Simulation summary

Calculations on a TiO2(100) [P42/mnm]/trirutile-type MgTa2O6(100) junction with r2SCAN+rVV10 with HSE06 band edges yield a hole barrier from TiO2 into MgTa2O6 of 0.283 eV and an electron barrier from MgTa2O6 into TiO2 of -0.786 eV.

With r2SCAN+rVV10 with HSE06 band edges, we obtain for R-3m ScAlCO(01-12) on Fm-3m BaS(100) a hole barrier from ScAlCO into BaS of 2.16 eV and an electron barrier from BaS into ScAlCO of 0.260 eV.

Calculations on P-31m SrSb2O6(11-20) on I41/amd TaBO4(110) with r2SCAN+rVV10 with HSE06 band edges yield a hole barrier from SrSb2O6 into TaBO4 of -0.950 eV and an electron barrier from TaBO4 into SrSb2O6 of -1.39 eV.

With r2SCAN+rVV10 with HSE06 band edges, we obtain for a stannite-type Cu2CdSnTe4(101)/cubic ZnS(110) junction a hole barrier from Cu2CdSnTe4 into ZnS of 1.19 eV and an electron barrier from ZnS into Cu2CdSnTe4 of -1.70 eV.

Calculations on an orthorhombic AgCuS(010)/cubic perovskite RbGeI3(110) junction with r2SCAN+rVV10 with HSE06 band edges yield a hole barrier from AgCuS into RbGeI3 of -0.000832 eV and an electron barrier from RbGeI3 into AgCuS of 0.770 eV.

With r2SCAN+rVV10 with HSE06 band edges, we obtain for a cubic AgBr(110)/triclinic Te3SeO8(001) junction a hole barrier from AgBr into Te3SeO8 of 1.45 eV and an electron barrier from Te3SeO8 into AgBr of -0.522 eV.

With r2SCAN+rVV10 with HSE06 band edges, we obtain for a rhombohedral RhF3(0001)/rhombohedral Al2O3(0001) junction, lattice match 2 a hole barrier from RhF3 into Al2O3 of -0.250 eV and an electron barrier from Al2O3 into RhF3 of -5.24 eV.

With r2SCAN+rVV10 with HSE06 band edges, we obtain for a B3 AlSb(110)/monoclinic Ga2Se3(010) junction a hole barrier from AlSb into Ga2Se3 of 0.631 eV and an electron barrier from Ga2Se3 into AlSb of 0.129 eV.

With r2SCAN+rVV10 with HSE06 band edges, we obtain for a cubic PbTe(110)/tetragonal CuInS2(110) junction a hole barrier from PbTe into CuInS2 of 0.151 eV and an electron barrier from CuInS2 into PbTe of -0.652 eV.

With r2SCAN+rVV10 with HSE06 band edges, we obtain for an orthorhombic SrGd2O4(100)/hexagonal MoTe2(0001) junction (remark: 4f levels left out) a hole barrier from SrGd2O4 into MoTe2 of -0.464 eV and an electron barrier from MoTe2 into SrGd2O4 of 3.41 eV.

Calculations on Cmc21 Ge2ON2(110) on P63/mmc MoSe2(0001), fit 2 with r2SCAN+rVV10 with HSE06 band edges yield a hole barrier from Ge2ON2 into MoSe2 of -1.78 eV and an electron barrier from MoSe2 into Ge2ON2 of 1.28 eV.

With r2SCAN+rVV10 with HSE06 band edges, we obtain for an orthorhombic BaCO3(001)/cubic AlP(110) junction, lattice match 2 a hole barrier from BaCO3 into AlP of -2.38 eV and an electron barrier from AlP into BaCO3 of 1.62 eV.